When the recoil ejection of Cl from the surface of initially clean Mo(110) with 4.8 Cl atoms added per nm² (Cl recoil perpendicular to and away from the surface, site 0.01 Å below the outermost atom, 3 Cl–Mo surface bonds, cell area 0.84 nm², 0 K) is calculated with RPBE on r2SCAN geometries (remark: the same calculation in r2SCAN missed its lab check on differences between elements' cohesive energies), the frozen-atom removal energy (to take neutral Cl far away with every atom frozen) is 3.97 eV.
We ran RPBE on r2SCAN geometries on the recoil ejection of H from the surface of silicon (111) terminated by hydrogen on each top silicon atom, then given 1.7 more hydrogen atoms per nm² (hydrogen at the very top of the slab, attached through 1 H–Si bond, recoiling perpendicularly outward, 0 K, 1.15 nm² cell) (remark: the same calculation in r2SCAN missed its lab check on differences between elements' cohesive energies) and found that its frozen-atom removal energy (to take neutral H far away with every atom frozen) is 3.30 eV.
We ran r²SCAN on the recoil ejection of GaF from the surface of amorphous InGaZnO$_4$ with 2 F substituted for each O at 0.9 per nm², from the bare surface (kick along the outward normal to the group GaF as a whole with ligands that it shared with its neighbours, which has 3 Ga-O, 1 Ga-F and 1 F-In bonds to the surface and whose Ga lies 1.48 Å below the highest atom, 1.16 nm² cell at 0 K) (remark: not checked against measurements; a learned potential made the glass) and found that its frozen-atom removal energy (to take neutral GaF far away with every atom frozen) is 9.05 eV.
We ran PBEsol on r2SCAN geometries on the recoil ejection of O from the surface of initially clean Ru(0001) with 11.9 O atoms added per nm² (0.76 nm² slab at 0 K, outermost O launched along the outward normal, 3 bonds to substrate Ru) (remark: the same calculation in r2SCAN missed its lab check on differences between elements' cohesive energies) and found that its frozen-atom removal energy (to take neutral O far away with every atom frozen) is 5.79 eV.
When the recoil ejection of Sn from the surface of bare rutile SnO$_2$(110) (Sn recoil perpendicular to and away from the surface, site 1.59 Å below the outermost atom, 5 Sn–O surface bonds, cell area 1.29 nm², 0 K) is calculated with r²SCAN (remark: not checked against measurements), the frozen-atom removal energy (to take neutral Sn far away with every atom frozen) is 14.90 eV.
When the recoil ejection of Cu from the surface of initially bare Cu(111), then modified (added O: 6.1 per nm²) (kick along the outward normal to the Cu atom, which has 9 Cu-Cu and 1 Cu-O bonds to the surface and lies 1.13 Å below the highest atom, 0.66 nm² cell at 0 K) is calculated with RPBE on r2SCAN geometries (remark: the same calculation in r2SCAN missed its lab check on differences between elements' cohesive energies), the frozen-atom removal energy (to take neutral Cu far away with every atom frozen) is 3.75 eV.
When the recoil ejection of Cl from the surface of hydroxylated α-Al2O3(0001), with 15.3 bridging OH per nm², then modified (added HCl: 0.7 per nm²) (kick along the outward normal to the Cl atom, which has no covalent bonds to the surface and is outermost, 1.37 nm² cell at 0 K) is calculated with r2SCAN+rVV10 on r2SCAN geometries (remark: not checked against measurements; it's an ion on the surface but leaves neutral, so this includes moving an electron), the frozen-atom removal energy (to take neutral Cl far away with every atom frozen) is 5.57 eV.
We ran HSE06 on r2SCAN geometries on the recoil ejection of Cl from the surface of initially bare Ge(100), with buckled dimers (p(2×2)), then modified (added HCl: 3.1 per nm²) (kick along the outward normal to the Cl atom, which has 1 Cl-Ge bond to the surface and is outermost, 1.28 nm² cell at 0 K) (remark: the same calculation in r2SCAN missed its lab check on differences between elements' cohesive energies) and found that its frozen-atom removal energy (to take neutral Cl far away with every atom frozen) is 3.63 eV.
We ran HSE06 on r2SCAN geometries on the recoil ejection of F from the surface of α-cristobalite SiO$_2$(101) with 4.9 single silanols per nm² after addition of 4.9 HF per nm² (kick along the outward normal to the F atom, which has no covalent bonds to the surface and lies 1.97 Å below the highest atom, 1.63 nm² cell at 0 K) (remark: not checked against measurements; it's an ion on the surface but leaves neutral, so this includes moving an electron) and found that its frozen-atom removal energy (to take neutral F far away with every atom frozen) is 6.91 eV.
When the recoil ejection of SiHO from the surface of Si$_{0.5}$Ge$_{0.5}$(100)-(2×1) with one H on each dimer atom, then O added at 0.8 per nm² (kick along the outward normal to the group SiHO as a whole with ligands that it shared with its neighbours, which has 1 Si-Si, 1 Si-Ge and 1 O-Si bonds to the surface and whose Si lies 1.38 Å below the highest atom, 1.22 nm² cell at 0 K) is calculated with r²SCAN (remark: not checked against measurements), the frozen-atom removal energy (to take neutral SiHO far away with every atom frozen) is 7.35 eV.
When the recoil ejection of Cl from the surface of initially bare cubic TaN(100), then modified (N replaced by 3 Cl: 1.3 per nm²) (chlorine at the very top of the slab, attached through 1 Cl–Ta bond, recoiling perpendicularly outward, 0 K, 0.77 nm² cell) is calculated with RPBE on r2SCAN geometries (remark: not checked against measurements), the frozen-atom removal energy (to take neutral Cl far away with every atom frozen) is 4.10 eV.
When the recoil ejection of H from the surface of monolayer MoS$_2$ with 1.4 H per nm² added (hydrogen at the very top of the slab, attached through 1 H–S bond, recoiling perpendicularly outward, 0 K, 1.40 nm² cell) is calculated with r²SCAN (remark: not checked against measurements), the frozen-atom removal energy (to take neutral H far away with every atom frozen) is 1.14 eV.
When the recoil ejection of HfCl2 from the surface of HfO$_2$($\bar{1}$11) in its monoclinic phase, terminated by 2.3 terminal and 2.3 bridging OH per square nanometre, with OH then replaced by Cl at a density of 3.1 per square nanometre (HfCl$_2$ kicked as a unit along the outward surface normal, shared ligands included, bound by 5 Hf-O and 3 Cl-Hf bonds, Hf 1.83 Å below the topmost atom, 1.31 nm² supercell, T = 0 K) is calculated with RPBE on r2SCAN geometries (remark: not checked against measurements), the frozen-atom removal energy (to take neutral HfCl2 far away with every atom frozen) is 16.65 eV.
When the recoil ejection of AlF from the surface of initially clean Al(111) with 3.6 F atoms added per nm² (AlF kicked collectively along the outward normal, 3 Al–Al + 2 Al–F bonds to the surface, Al depth 1.57 Å below the top atom, cell area 0.83 nm², 0 K) is calculated with r2SCAN+rVV10 on r2SCAN geometries (remark: the same calculation in r2SCAN missed its lab check on differences between elements' cohesive energies), the frozen-atom removal energy (to take neutral AlF far away with every atom frozen) is 3.97 eV.
When the recoil ejection of Cl from the surface of initially bare monoclinic ZrO2(-111), then modified (O replaced by 2 Cl: 0.8 per nm²) (kick along the outward normal to the Cl atom, which has 2 Cl-Zr bonds to the surface and lies 0.16 Å below the highest atom, 1.33 nm² cell at 0 K) is calculated with PBEsol on r2SCAN geometries (remark: not checked against measurements), the frozen-atom removal energy (to take neutral Cl far away with every atom frozen) is 5.61 eV.
We ran r2SCAN+rVV10 on r2SCAN geometries on the recoil ejection of H from the surface of 4H-SiC(0001) with each top-layer Si atom saturated by one H (hydrogen at the very top of the slab, attached through 1 H–Si bond, recoiling perpendicularly outward, 0 K, 0.98 nm² cell) (remark: not checked against measurements) and found that its frozen-atom removal energy (to take neutral H far away with every atom frozen) is 3.96 eV.
We ran RPBE on r2SCAN geometries on the recoil ejection of GaCl from the surface of initially bare GaAs(110), then modified (added Cl: 1.5 per nm²) (kick along the outward normal to the group GaCl as a whole, which has 3 Ga-As bonds to the surface and whose Ga lies 1.79 Å below the highest atom, 1.35 nm² cell at 0 K) (remark: not checked against measurements) and found that its frozen-atom removal energy (to take neutral GaCl far away with every atom frozen) is 2.54 eV.
When the recoil ejection of Ga from the surface of GaN(0001), with three Cl for every four top Ga atoms (kick along the outward normal to the Ga atom, which has 3 Ga-N and 2 Ga-Cl bonds to the surface and lies 2.12 Å below the highest atom, 1.05 nm² cell at 0 K) is calculated with RPBE on r2SCAN geometries (remark: not checked against measurements), the frozen-atom removal energy (to take neutral Ga far away with every atom frozen) is 8.75 eV.
When the recoil ejection of WH from the surface of initially bare W(110), then modified (added H: 3.5 per nm²) (kick along the outward normal to the group WH as a whole with ligands that it shared with its neighbours, which has 10 W-W and 2 H-W bonds to the surface and whose W lies 1.06 Å below the highest atom, 0.85 nm² cell at 0 K) is calculated with r2SCAN+rVV10 on r2SCAN geometries (remark: the same calculation in r2SCAN missed its lab check on differences between elements' cohesive energies), the frozen-atom removal energy (to take neutral WH far away with every atom frozen) is 11.55 eV.
When the recoil ejection of O from the surface of TiN(100) in which 1.4 N per nm² have been replaced by O, from an initially bare slab (O recoil perpendicular to and away from the surface, site 0.14 Å below the outermost atom, 5 O–Ti surface bonds, cell area 0.71 nm², 0 K) is calculated with r²SCAN (remark: not checked against measurements), the frozen-atom removal energy (to take neutral O far away with every atom frozen) is 7.98 eV.